Simulation summary

r2SCAN predicts that Ag2Au9Al4 (P-3m1, trigonal) has a bare plasma frequency ω_pl of 6.41 eV, an rms electron group velocity at E_F of 10.3 ×10⁵ m/s, a product of resistivity and mean free path of 12.8 ×10⁻¹⁶ Ω m², a min. plasma freq. of 5.13 eV, a ħω_p (max) of 6.97 eV and a ρλ along the most favorable axis of 11.2 ×10⁻¹⁶ Ω m².
r2SCAN predicts that La2GeO2S3 (Pnma, orthorhombic) has a ΔE(VB1–VB2) of 0.00 eV.
HSE06 gives KPb2InBr6 (R3, rhombohedral) a calculated direct band gap of 3.39 eV, a calculated energy gap including spin-orbit interaction of 2.19 eV and a calculated lowest direct energy gap with spin–orbit effects of 2.24 eV.
r2SCAN gives Sr2MnNi3As4 (P-4m2) a first-neighbor distance r(Ni–As) of 2.39 angstrom, a first-neighbor distance r(Mn–As) of 2.53 angstrom and a first-neighbor distance r(Sr–As) of 3.20 angstrom.